Task: estimate the r2SCAN result for a Ga atom (bonded to 5 O; 3.60 Å from the defect) at an O vacancy holding one H (charge +1; as H on metal; the missing O was bonded to 2 Ga and 1 Zn; nearest metals Ga at 1.7 Å, Zn at 1.8 Å, Ga at 3.0 Å, Zn at 3.3 Å and Ga at 3.5 Å) in amorphous ternary oxide containing gallium and zinc in a mole ratio of 2 to 1 (remark: not checked against measurements; a learned potential made the glass; without the cell's charged background, about 0.2 eV higher per unit of positive charge; with the core hole its sign may differ).
Answer: Ga 1s binding energy shift without final-state effects, relative to the Ga average in the defect-free film -0.33 eV and initial-state gallium 1s core-electron binding energy minus that of the same atom without the defect -0.13 eV

Task: estimate the r2SCAN on HSE06 geometries result for Re on Ga's site in wurtzite GaN (space group P63mc) (charge +2, spin 1, about C3v symmetry, nucleus: Re with 4 N at 1.91 to 1.94 Å, part of the defect and with the most spin) (remark: transition-metal guests' couplings missed their lab check; the orbital term is left out, and may be large).
Answer: anisotropic ¹⁸⁷Re hyperfine constant b (A∥ = a + 2b) 20.3 MHz

Q: What does PBEsol ΔSCF on r2SCAN+rVV10 geometries give for an N atom (in C2H6N; bonded to 2 C, and to Ge of the surface) of the adsorbed product of the step Zr(NMe2)4 → Zr(NMe2)3* + NMe2* on clean (100) surface of germanium with p(2×2) ordering of buckled dimers (adsorbed at a surface density of 0.78 × 10¹⁴ per cm²) (remark: not checked against measurements; the product may have lower forms)?
A: The change in N 1s binding energy from that of N bonded to 2 C and Zr in tetrakis(dimethylamino)zirconium vapour is -0.30 eV.

Task: estimate the r2SCAN+rVV10 result for the reaction O-H* + Ge2H6 → O-GeH3* + GeH4 (first ligand exchange; GeH3 = germyl) on α-cristobalite SiO<sub>2</sub>(101) surface with 4.9 single silanol groups/nm² (lateral cell size 1.63 nm²) (remark: so low a frequency is only rough).
Answer: TS imaginary frequency (lower bound) 180 cm-1

Task: estimate the DD-r2SCAN result for scandium replacing aluminum adjacent to hydrogen at an interstitial site in AlN (spin magnetic moments of 1 and 0 μB in charge states 0 and -1, respectively) (remark: one charge is never the lowest (negative U)).
Answer: (-1/0) level relative to the valence band maximum 2.54 eV and (-1/0) level's depth below the conduction band minimum 4.11 eV

Q: What does PBE0-D3(BJ)//ωB97X-D3(BJ) give for the gas-phase protolysis MoCp2Cl2 + HI → MoCp2ClI + HCl (remark: the same calculation in ωB97M-V missed its lab check on transition metals' reaction enthalpies)?
A: The reaction enthalpy ΔH<sub>r</sub> (298 K) is -26.6 kJ mol⁻¹.

Q: What does r2SCAN+rVV10 give for the ligand transfer F* + HI → I* + HF, which hands I to a top La atom (originally bonded to 9 F) on (0001) surface of LaF<sub>3</sub> (A = 1.33 nm² per surface cell) (remark: not checked against measurements; other bonds change too)?
A: The adsorption energy before reaction (negative if bound) is -0.38 eV, the reaction energy from the separated reactants to the separated products is -0.15 eV, the reaction energy before product desorption, relative to the separated reactants is -0.71 eV and the ΔE<sub>des</sub> of the gaseous product is 0.56 eV.

Task: estimate the HSE06 result for Hf-on-Ga substitutional defect near the amorphous HfO<sub>2</sub>/amorphous InGaZnO<sub>4</sub> heterointerface (4-coordinated site (all O) in amorphous InGaZnO<sub>4</sub>, 6.1 Å away from interface 1) (remark: one site in one model).
Answer: net magnetic moment (spin only) in charge state +1 0.00 Bohr magnetons, d<sub>min</sub> of the Hf atom (bond to O, q = +1) 2.000 angstrom and net atomic charge on the Hf atom from IAO population analysis, charge state +1 1.62 e

Task: estimate the DD-PBE0 on HSE06 geometries result for gallium replacing indium adjacent to nitrogen replacing oxygen in bixbyite In<sub>2</sub>O<sub>3</sub> (space group No. 206) (charge 0, spin 1/2, on the In site with 6 O at a mean 2.19 Å, about C1 symmetry, nucleus: In with 5 O at 2.17 to 2.21 Å and 1 N at 2.25 Å, 2.25 Å from the atom with the most spin).
Answer: quadrupolar coupling constant C<sub>Q</sub> of ¹¹⁵In 164 MHz and spin-up minus spin-down electron count in the atom's Voronoi cell -0.002 electrons

Task: estimate the r2SCAN result for a Zn atom (neighbours O at 1.94, 1.98 and 2.01 Å; H at 1.67 Å; nearest metal Zn at 2.79 Å; 1.67 Å from the defect) at an O vacancy holding one H (charge +1; as H on metal; the missing O was bonded to 1 In and 2 Zn; nearest metals Zn at 1.8 Å, In at 2.0 Å, Zn at 2.6 Å, Zn at 3.4 Å and Zn at 3.4 Å) in non-crystalline In–Ga–Zn oxide with [In]:[Ga]:[Zn] = 2:1:3 (remark: such values missed their lab check; a learned potential made the glass).
Answer: ⁶⁷Zn quadrupole coupling constant (C_Q) 24.6 MHz and asymmetry parameter of the nuclear quadrupole interaction 0.16

Q: What does rev-vdW-DF2 give for cyclo[CH(O)CHCHCHCHCH]* + O* → cyclo[CCHCH(O)CHCHCH]* + OH* on W(110) (remark: not checked against measurements)?
A: The energy of reaction with all species adsorbed separately is 0.77 eV.

Q: What does ωB97M-V/SMD//B3LYP-D4 give for the third transition state in the aqueous cleavage of the Si-O bond of Si(OH)2F-OH by HF with H3PO4 (3 further explicit waters, etchant at 1 mol/L, its parts already together, associative path; at this point: Si-O breaks)?
A: The WBI of the Si–O bond to the leaving group is 0.27, the charge of the central Si in Knizia's intrinsic atomic orbital scheme is 2.00 e and the IAO atomic charge on the departing O atom is -0.72 e.

Q: What does harmonic transition-state theory on r2SCAN+rVV10//rev-vdW-DF2 give for the reaction Rh(EtCp)(cod)* → Rh(cyclo[C(CHCH3)CHCHCHCH])(cod)* + H* on Rh(211) precovered with 11.2 H per nm² (1.78 nm² cell, cod: 1,5-cyclooctadiene) (remark: the same calculation in rev-vdW-DF2 missed its lab check on clean surfaces' barriers; an adsorbate's ring lies on the surface, and has nearly left its metal; the slab's lower magnetic state isn't used; may be too fast, as any rise to the separated fragments isn't counted)?
A: The log10 k<sub>fwd</sub> (s⁻¹) at 200 °C is 7.0, the log10 k<sub>fwd</sub> (s⁻¹) at 300 °C is 8.1 and the log10 k<sub>fwd</sub> (s⁻¹) at 400 °C is 8.8.

Task: estimate the CCSD(T) with measured sublimation enthalpies and rev-vdW-DF2's formation energy of the solid result for Nb(CH<sub>3</sub>O)<sub>5</sub>(gas) + 2 SiCl<sub>4</sub>(gas) + (3/2) H<sub>2</sub>(gas) → NbSi<sub>2</sub>(solid) + 5 HCHO(gas) + 8 HCl(gas).
Answer: ΔH<sub>rxn</sub>(298 K) 11.73 eV

Q: What does r2SCAN give for diffusion of the pair of substitutional S and a vacancy on Ni sites in bulk fluorite NiSi2 (remark: not checked against measurements; the defect's lowest form includes an antisite, and might come apart; a path might leave an antisite behind)?
A: The migration energy (E<sub>m</sub>) is 2.65 eV.

Task: estimate the r2SCAN+rVV10 result for a free-standing (111) slab of polar orthorhombic (Pca21) HfO<sub>2</sub> with 10 cation layers (polar axis [001], coverage of 4 H<sub>2</sub>O per 45 Å² on each face, with 1 H⁺ per 45 Å² shifted from the positive face to the negative face) (remark: not checked against measurements).
Answer: mean cation q<sub>Bader</sub> (cation layer 1 from the +P face) 2.66 e, mean cation q<sub>Bader</sub> (cation layer 2 from the +P face) 2.66 e, mean cation q<sub>Bader</sub> (cation layer 3 from the +P face) 2.66 e, mean cation q<sub>Bader</sub> (cation layer 4 from the +P face) 2.66 e, mean cation q<sub>Bader</sub> (cation layer 5 from the +P face) 2.66 e and mean cation q<sub>Bader</sub> (cation layer 6 from the +P face) 2.66 e